Calculated properties

The Cr_Al defect in wurtzite AlN (net spin 1 μB at charge +2 and 2 μB at charge +1) was studied in HISS + one-dimensional multiphonon theory with HSE06 coupling (remark: depends on where the coupling is taken; such values missed their lab check badly, and real capture can be far faster), where its direct multiphonon-emission cross section for valence-band hole capture at 300 K, q = +1 equals 2.2e-23 cm².
An N atom (in C9H17N2O3Zr; bonded to 2 C and Zr; one of 2 alike) of the adsorbed product of the step O-Zr(C5H5)(NMe2)2* + O3 → O-Zr(NMe2)2(C5H5O3)* (earlier: ZrCp(NMe2)3 binds at O-H and loses NMe2 as HNMe2) on α-cristobalite SiO2(101) with 4.9 single silanols per nm² (coverage 0.61 per nm²) was studied in HSE06 ΔSCF on r2SCAN+rVV10 geometries (remark: not checked against measurements; the product may have lower forms), where its N 1s CLS relative to gas-phase ZrCp(NMe2)3 reference (N bonded to 2 C and Zr, mean over 3 atoms) equals 0.47 eV.
Within r²SCAN, an O atom (bonded to 3 Ga; 2.96 Å from the defect) at an O vacancy (charge +2; the missing O was bonded to 3 Ga; nearest metals Ga at 1.4 Å, Ga at 2.0 Å, Ga at 2.3 Å, Ga at 2.7 Å and Ga at 3.3 Å) in amorphous-phase Ga₂O₃ (remark: not checked against measurements; a learned potential made the glass; without the cell's charged background, about 0.2 eV higher per unit of positive charge; with the core hole its sign may differ) is found to have an initial-state oxygen 1s core-electron binding energy minus its mean value in the film without defects of -0.54 eV and a defect-induced initial-state shift in the O 1s binding energy of the same atom of -0.40 eV.
Within r²SCAN, an In atom (bonded to 6 O; 3.54 Å from the defect) at an O vacancy with one H 3.6 Å away (charge -1; as H on metal; the missing O was bonded to 2 In and 2 Zn; the metals nearest to the vacant site are In at 1.8 Å, In at 2.1 Å, Zn at 2.3 Å, Zn at 2.4 Å and In at 3.5 Å) in a-InGaZnO (In:Ga:Zn = 1:1:4) (remark: such values missed their lab check, which had only other elements; a learned potential made the glass; it may ionize in a larger cell; metals trap two of the electrons, and in HSE06 such forms are almost never as stable as charge +1; the sign means little, as η is near 1) is found to have a C_Q(¹¹⁵In) of -194 MHz and an EFG asymmetry parameter η of 0.92.
Within rev-vdW-DF2, the dissociation of adsorbed CH₃CH₂CH₂CH₂ into adsorbed CH₃CH₂CH₂CH and H on Rh(100) is found to have a carbon-hydrogen distance in the activated complex (bond being broken) of 1.61 Å, an absolute value of the transition-state imaginary frequency, frozen slab of 762 cm⁻¹, a net Bader charge of the adsorbate at the transition state of -0.13 e and a zero-point energy correction to the forward activation energy of -0.10 eV.
Er at the Ge position in cristobalite-like GeSe2 (space group I-42d, tetragonal) was studied in DD-RSH-CAM (remark: this method missed its lab check), where its most positive stable charge state equals 1 e and its lowest value of q among the stable charge states equals -1 e.
The etch step HCl(g) → Cl (on 1 Al) + H (on 1 O), with the surface's O-Al and O-Al parted (HCl splitting its H-Cl bond, starting over Al and O) on amorphous Al₂O₃ with a surface F coverage of 7.2 nm⁻² (1.11 nm² cell) was studied in HSE06-D3(BJ)//r2SCAN+rVV10 (remark: not checked against measurements; a surface atom is also pulled from its site; one patch of a glass that a learned potential made; the surface is metastable, as it has a lower form), where its reaction energy from separated reactants to product equals -1.14 eV.
A Cl atom (bonded to Mo, and to In of the surface) of intact adsorbed MoO2Cl2 on bare bixbyite In2O3(111) (coverage 0.56 per nm²) was studied in r2SCAN+rVV10 (remark: at best metastable, as a reacted form is lower), where its Cl–Mo bond length equals 2.54 Å, its adsorbate–substrate bond distance d(Cl–In) equals 2.59 Å and its height relative to the topmost heavy atom of the surface before adsorption equals 1.2 Å.
Within rev-vdW-DF2//r2SCAN+rVV10, the reaction Pb(py)* + 2 F* → Pb vacancy + PbF2(py)(g) (py = pyridine) at a top Pb atom (originally bonded to 7 F) on β-phase PbF₂(111) (1.35 nm² cell) (remark: not checked against measurements; the vacancy's form may be peculiar to r2SCAN+rVV10) is found to have an energy required for desorption of the etch product of 2.96 eV.
Within r2SCAN-D4//ωB97X-D3(BJ), the gas-phase protolysis Ni(Me-amd)2 + HCOOH → Ni(Me-amd)(HCOO) + HMe-amd (HMe-amd: N,N'-dimethylacetamidine, Me-amd: N,N'-dimethylacetamidinate) (remark: the same calculation in ωB97M-V missed its lab check on transition metals' reaction enthalpies; spin-contaminated) is found to have a ΔH_r(T = 298 K) of -10.2 kJ/mol.
The S_O-Liᵢ complex in monoclinic HfO₂ (space group P2₁/c) (charge +1, on the O site with 3 Hf at 2.04 to 2.14 Å) was studied in r²SCAN (remark: such values missed their lab check, which had only other elements; the frozen core may make Hf's shifts 10 to 20% too large), where its initial-state chemical shift of the hafnium 4f binding energy for one atom 2.0 Å from the centre of the defect, referenced to the perfect lattice equals 0.09 eV, its initial-state chemical shift of the hafnium 4f binding energy for one atom 2.4 Å from the centre of the defect, referenced to the perfect lattice equals 0.29 eV, its initial-state chemical shift of the hafnium 4f binding energy for one atom 3.0 Å from the centre of the defect, referenced to the perfect lattice equals 0.08 eV, its initial-state chemical shift of the hafnium 4f binding energy for one atom 3.3 Å from the centre of the defect, referenced to the perfect lattice equals 0.34 eV, its initial-state chemical shift of the hafnium 4f binding energy for one atom 3.6 Å from the centre of the defect, referenced to the perfect lattice equals 0.35 eV and its initial-state chemical shift of the hafnium 4f binding energy for one atom 4.1 Å from the centre of the defect, referenced to the perfect lattice equals 0.18 eV.
Antisite mixing between the sublattices of Co₂Si (space group Pnma) (long-range order parameter 0.51, where 1 is ordered and 0 random, begun with parallel moments) was studied in r2SCAN on PBEsol geometries (remark: any ferromagnetism of this host is weak, and may not be real; a cell changed shape, which a film might not allow; this functional tends to overestimate metals' moments), where its electronic density of states at the Fermi energy, N(E_F) equals 0.68 states/(eV atom) and its energy per atom relative to the perfect crystal equals 0.185 eV/atom.
Within RPBE on rescaled rev-vdW-DF2 geometries, Ga-doped Ru(101̄1) (one substitutional dopant, site 2.3 Å below the surface) (remark: the same calculation in rev-vdW-DF2 missed its lab check on pure metals) is found to have a ΔE for host + GaH₃(g) → host with Ga in place of one Ru + 3/2 H₂(g) + Ru(s) of -1.02 eV and a solute segregation energy (zero at the corresponding site 4.4 Å deep, negative where this site is more stable) of 0.18 eV.
Within RPBE//r2SCAN+rVV10, the reaction SiH2Cl2(g) + NH2* → NH(SiH2Cl)* + HCl(g) (exchange with a surface group; the molecule's Si atom gives one of its own H atoms to the leaving group, and takes the surface's) at a surface Ga atom on otherwise hydrogen-covered GaN(0001) surface (H on three top atoms in four, a neighbouring Ga bears H, 1.05 nm² cell) (remark: not checked against measurements; the surface rearranged as it relaxed) is found to have an adsorption energy before reaction (negative if bound) of 0.18 eV.
Within DD-PBE0 on HSE06 geometries, Zn on Si's site next to interstitial Co in diamond cubic Si (space group Fd-3m) (charge -1, spin 1, about C3v symmetry, nucleus: Si with 4 Si at 2.34 to 2.37 Å, 4.44 Å from the atom with the most spin, mean of 6 alike) is found to have a local spin population from Voronoi analysis of 0.013 electrons.
An In atom (bonded to 6 O; 3.89 Å from the defect) at an O vacancy with one H 2.6 Å away (charge -1; as H on metal; the missing O was bonded to 2 In and 2 Zn; the metals nearest to the vacant site are Zn at 1.6 Å, In at 1.9 Å, In at 2.1 Å, Zn at 2.5 Å and Zn at 3.5 Å) in a-InGaZnO (In:Ga:Zn = 2:1:1) was studied in HSE06 on r2SCAN geometries (remark: such values missed their lab check, which had only other elements; a learned potential made the glass; metals trap two of the electrons, and in HSE06 such forms are almost never as stable as charge +1), where its C_Q(¹¹⁵In) equals 255 MHz.
rutile TiO₂ with 2 Ti replaced by La and 1 oxygen vacancy in a supercell of 8 formula units (lowest arrangement found, (101) film clamped to the lattice of SnO2, space group P1, the ideal rutile cell's axes) was studied in PBEsol (remark: not checked against measurements; the rutile cell is probably only metastable; the rutile cell is partly reconstructed; for one orientation of the dopants; the film keeps a shear from its dopants' order), where its a equals 5.046 Å, its b equals 4.811 Å and its c-axis length equals 3.156 Å.
Within PBEsol, the band of the antisymmetric C-H stretch of CH3 bonded to two Zn (the higher in wavenumber of 2 such; one mode per cell) at the reacting site after the step AlMe2* → AlMe* + Me* (earlier: AlMe3 monomer dissociates at its bond to Me) on bare a-InGaZnO₄ (1.2 nm² cell) (remark: one small patch, and a learned potential made the glass; the product may have lower forms) is found to have an average interatomic distance in the bonds that stretch of 1.103 Å.
W on Hf's site next to Y on Hf's site in HfZrO4 (space group Pc) (an ordered alloy, in its lowest form at each charge) was studied in r²SCAN (remark: not checked against measurements), where its trace of the relaxation volume tensor for q = +1, E_F at the VBM equals 2.7 Å^3, its relaxation volume in charge state +1 with the Fermi level at the conduction band minimum equals 4.8 Å^3, its ∂E^f/∂ε_biax, (001) plane, tensile ε > 0, q = +1, E_F = VBM equals -62 meV/% and its strain coefficient of the formation energy for uniaxial stress along [100], tension positive, charge state q = +1, E_F = VBM equals -46 meV/%.
Within HSE06, the Mn_Zr defect in monoclinic ZrO₂ (space group P2₁/c) (charge -2, spin 5/2, about C1 symmetry, nucleus: Zr with 7 O at 1.97 to 2.33 Å, 3.85 Å from the atom with the most spin) (remark: hardly checked against measurements for such a metal; the isotropic part is numerically unsure by about 3 MHz; the isotropic part lacks core polarization) is found to have a ⁹¹Zr hyperfine interaction tensor eigenvalue closest to zero of -0.93 MHz, a ⁹¹Zr principal hyperfine coupling constant of intermediate magnitude of -0.97 MHz and a largest-magnitude principal value of the ⁹¹Zr hyperfine tensor of -1.50 MHz.
Na on Al's site in InAl3As4 (space group P-43m) (an ordered alloy) was studied in r2SCAN with HSE06 band edges + a polaron self-interaction correction (remark: not converged with the cell's size; a charge may not be stable), where its trap level E_t − E_v (2-/-) equals 0.98 eV and its trap depth E_c − E_t (2-/-) equals 1.17 eV.
Within r²SCAN, an O atom (bonded to 1 Ga and 2 Zn; 3.74 Å from the defect) at an O vacancy (charge 0; the missing O was bonded to 2 Ga and 1 Zn; nearest metals Ga at 1.5 Å, Ga at 1.6 Å, Zn at 1.6 Å, Zn at 3.7 Å and Ga at 3.8 Å) in a-GaZnO (Ga:Zn = 2:1) (remark: such values missed their lab check; a learned potential made the glass) is found to have a ¹⁷O quadrupolar coupling constant C_Q of 6.47 MHz and an EFG asymmetry parameter η of 0.56.
Zn on Si's site near the interface of amorphous SiO2 on amorphous InGaZnO4 (1.0 Å into the amorphous SiO2 from interface 1, at a site bonded to 4 O, Fermi level at the VBM of amorphous InGaZnO4, against hcp Zn and Si) was studied in r²SCAN (remark: one site in one model; not converged with the cell's size; not checked against measurements), where its defect formation energy E_f for q = 0 equals 8.61 eV and its defect formation energy E_f for q = -2 equals 9.37 eV.
Within HSE06, the V_Ga defect in zinc blende GaP (space group F4̄3m) (net spin 2 μB at charge -1 and 1 μB at charge -2) (remark: the carrier changes its orbital on the way; from an extrapolated curve; such barriers missed their lab check, and real ones can be far lower) is found to have a hole capture barrier E_b (classical, CCD, initial charge state q = -2) of 0.91 eV.
Within r2SCAN+rVV10, a slab of Pca2_1 HfO₂(111) in contact on both sides with the (111) surface of short-circuited gold electrodes (6 cation planes thick, fcc Au strained to fit the film, abrupt single-domain model, polarization counted from cubic fluorite, planes counted from the interface that the polarization points away from) (remark: not checked against measurements; the electrode is strained by up to 7.7%; an electrode reconstructed) is found to have an average Bader charge of the cations in cation plane 1 of 2.64 e, an average Bader charge of the cations in cation plane 2 of 2.67 e, an average Bader charge of the cations in cation plane 3 of 2.67 e, an average Bader charge of the cations in cation plane 4 of 2.67 e, an average Bader charge of the cations in cation plane 5 of 2.66 e and an average Bader charge of the cations in cation plane 6 of 2.62 e.
Within RPBE//rev-vdW-DF2, Mo(PF₃)₆ adsorbed on Mo(110) with an I precoverage of 3.4 nm⁻² (1.75 nm² cell) (remark: the same calculation in rev-vdW-DF2 missed its lab check on clean surfaces; a ligand is bound by another atom than usual) is found to have an adsorption energy E_ads (negative = bound) of 0.72 eV.
Within harmonic transition-state theory on optB88-vdW//rev-vdW-DF2, the reaction H2* → 2 H* on Ni-terminated δ-Ni2Si(100) (axes b < a < c) precovered with 5.7 Cl per nm² (1.05 nm² cell) (remark: the same calculation in rev-vdW-DF2 missed its lab check on clean surfaces' barriers; the barrier may be too high, as the path starts above the reactants' lowest state) is found to have a decadic logarithm of the forward rate coefficient in s⁻¹ at 200 °C of 8.4, a decadic logarithm of the forward rate coefficient in s⁻¹ at 300 °C of 9.2, a decadic logarithm of the forward rate coefficient in s⁻¹ at 400 °C of 9.7, a log10 of the reverse rate constant in s⁻¹ at 300 °C, per site at unit coverages of 9.4 and a log10(s_r) at 300 °C, with s_r the reactive sticking coefficient without blocking by the layer of -1.6.
Interstitial Pd in luzonite Ga3AlAs4 (space group P-43m) (an ordered alloy) was studied in DD-RSH-CAM (remark: a lower state may be missing; this method missed its lab check on levels), where its zero-phonon line (ZPL) for electron capture at q = +1 equals 1.71 eV, its reorganization energy for electron capture by the q = +1 defect equals 0.14 eV, its average phonon energy ⟨ħω⟩ for electron trapping at a defect of charge +1 equals 30 meV, its classical ΔE_b for nonradiative electron capture at charge +1 equals 4.51 eV, its free-to-bound emission peak (radiative electron capture, initial q = +1) equals 1.58 eV and its PL FWHM (300 K, electron capture, initial charge +1) equals 0.21 eV.
The reaction H(g) + H* → H2(g) (abstraction by a radical) at a surface N atom on H-precovered InN(0001̄) (H on three top atoms in four, 1.30 nm² cell) was studied in transition-state theory on rev-vdW-DF2//r2SCAN+rVV10 (remark: r2SCAN+rVV10 missed its lab check on barriers; a lower path may exist), where its log10 of the rate constant in s⁻¹ from the adsorbed state at 400 °C equals 11.9.
The reaction Nb-O + HBr → Nb-Br + H-O of one molecule with one Nb-O bond in vitreous Nb₂O₅ (at one 2.09 Å bond picked for a low transition state, with the attacked Nb bonded to 5 O, and the leaving O to 2 Nb at an angle of 127° to the bond) was studied in r2SCAN on r2SCAN+rVV10 geometries (remark: the same calculation in r2SCAN+rVV10 missed its lab check on reaction energies; a learned potential made the glass; other bonds change too; the search is unsure in glasses with a metal; the molecule falls apart with no barrier; the attacked bond doesn't fully break), where its reaction energy relative to the gas-phase molecule and the pristine glass (negative = exothermic) equals -0.72 eV.
An O atom (bonded to 3 In; 3.20 Å from the defect) at an O vacancy (charge +2; the missing O was bonded to 4 In; nearest metals In at 2.2 Å, In at 2.5 Å, In at 2.5 Å, In at 2.6 Å and In at 3.1 Å) in a-InGaZnO (In:Ga:Zn = 4:1:1) was studied in r²SCAN (remark: such values missed their lab check; a learned potential made the glass), where its ¹⁷O quadrupolar coupling constant C_Q equals 4.13 MHz and its EFG asymmetry parameter η equals 0.89.
A freestanding 1.1-nm-thick (111)-oriented thin film of OsSi (space group Pm3̄m) (13 atomic layers, both faces Si-terminated, 300 K, current along [1-21]) was studied in r²SCAN (remark: not checked against measurements), where its ballistic conductance per unit width for a Fermi level shift of -0.2 eV equals 9.18 G₀/nm, its ballistic conductance per unit width for a Fermi level shift of -0.1 eV equals 9.01 G₀/nm, its ballistic conductance per unit width for a Fermi level shift of +0.1 eV equals 7.56 G₀/nm and its ballistic conductance per unit width for a Fermi level shift of +0.2 eV equals 6.86 G₀/nm.